DFT results

formula, symmetry, expt., theory, result
AgLi2Pb, #216, -, DFT (r2SCAN), crystallographic density Dx 7.28 g/cm³; energy relative to the most stable decomposition products -15 meV per atom; DOS at the Fermi level 0.27 per eV per atom
LuCoSb, F-43m, -, DFT (r2SCAN), crystallographic density Dx 9.65 g/cm³; energy relative to the most stable decomposition products 239 meV per atom; cohesive energy of the solid 4.44 eV per atom; DOS at the Fermi level 0.94 per eV per atom
AsO4Tl3, #173, -, DFT (r2SCAN), crystallographic density Dx 7.25 g/cm³; energy relative to the most stable decomposition products -91 meV per atom; cohesive energy of the solid 3.75 eV per atom
BaGd2S5Zn, #140, -, DFT-PBE, crystallographic density Dx 5.48 g/cm³; energy relative to the most stable decomposition products 59 meV per atom; cohesive energy of the solid 4.66 eV per atom
tetragonal F3KMn, #140, "F3KMn (cubic perovskite, Pm-3m): density 3.409 g/cm³ (298 K, X-ray density)", r²SCAN+U, crystallographic density Dx 3.43 g/cm³; energy relative to the most stable decomposition products -23 meV per atom
CTh6Y2, #139, -, r²SCAN+rVV10, crystallographic density Dx 9.87 g/cm³; energy relative to the most stable decomposition products 127 meV per atom; cohesive energy of the solid 6.07 eV per atom; DOS at the Fermi level 1.41 per eV per atom
As2Ba2Zn, #72, -, r²SCAN+rVV10, crystallographic density Dx 5.39 g/cm³; cohesive energy of the solid 3.62 eV per atom
N5TaV4, #5, -, DFT (r2SCAN), crystallographic density Dx 8.39 g/cm³; cohesive energy of the solid 6.39 eV per atom; DOS at the Fermi level 0.082 per eV per atom
As2CuY, #11, -, DFT (r2SCAN), crystallographic density Dx 6.69 g/cm³; energy relative to the most stable decomposition products -22 meV per atom; cohesive energy of the solid 4.37 eV per atom; DOS at the Fermi level 0.18 per eV per atom
Al2CoRe, #225, -, DFT (r2SCAN), crystallographic density Dx 9.62 g/cm³; energy relative to the most stable decomposition products 270 meV per atom; cohesive energy of the solid 5.04 eV per atom; DOS at the Fermi level 0.80 per eV per atom
Ca3Co2O6, Cc, -, r²SCAN+U, crystallographic density Dx 4.00 g/cm³
As2Fe3Ni2Rb, #166, -, DFT (r2SCAN), crystallographic density Dx 6.24 g/cm³; cohesive energy of the solid 4.01 eV per atom; DOS at the Fermi level 0.54 per eV per atom
Cs2In5K2Ni3, #164, -, DFT (r2SCAN), crystallographic density Dx 3.51 g/cm³; energy relative to the most stable decomposition products 23 meV per atom; cohesive energy of the solid 2.60 eV per atom; DOS at the Fermi level 0.45 per eV per atom
L10 CrPt, -, -, DFT-PBE, crystallographic density Dx 14.01 g/cm³; cohesive energy of the solid 4.90 eV per atom
GeMn4Tm, #63, -, DFT (r2SCAN), crystallographic density Dx 7.57 g/cm³; energy relative to the most stable decomposition products 34 meV per atom; DOS at the Fermi level 0.47 per eV per atom
La5Sb3Sc, #139, -, DFT (r2SCAN), crystallographic density Dx 6.45 g/cm³; energy relative to the most stable decomposition products 4 meV per atom; cohesive energy of the solid 4.54 eV per atom; DOS at the Fermi level 0.89 per eV per atom
FeNa3O8P2, #12, -, DFT (r2SCAN), crystallographic density Dx 3.31 g/cm³; cohesive energy of the solid 4.98 eV per atom
HgO6Ru2, #162, -, DFT (r2SCAN), crystallographic density Dx 7.41 g/cm³; energy relative to the most stable decomposition products 35 meV per atom; cohesive energy of the solid 4.23 eV per atom
C2H5OCl, #4, -, r²SCAN+D4, crystallographic density Dx 1.33 g/cm³; energy relative to the most stable decomposition products 383 meV per atom
CsS3Ta, #19, -, r²SCAN+rVV10, crystallographic density Dx 4.91 g/cm³; energy relative to the most stable decomposition products -47 meV per atom; cohesive energy of the solid 5.04 eV per atom
HgS4SiSr, #40, -, r²SCAN+rVV10, crystallographic density Dx 4.43 g/cm³; energy relative to the most stable decomposition products -17 meV per atom; cohesive energy of the solid 4.00 eV per atom
NaSr2GdTe4, Cmmm, -, DFT (r2SCAN), crystallographic density Dx 5.07 g/cm³; energy relative to the most stable decomposition products 16 meV per atom; cohesive energy of the solid 4.01 eV per atom
Li2ZnSn, F-43m, -, DFT (r2SCAN), crystallographic density Dx 4.87 g/cm³; energy relative to the most stable decomposition products -19 meV per atom; cohesive energy of the solid 2.33 eV per atom; DOS at the Fermi level 0.02 per eV per atom
CrNbO6Sr2, #225, -, r²SCAN+U, crystallographic density Dx 5.63 g/cm³; energy relative to the most stable decomposition products -78 meV per atom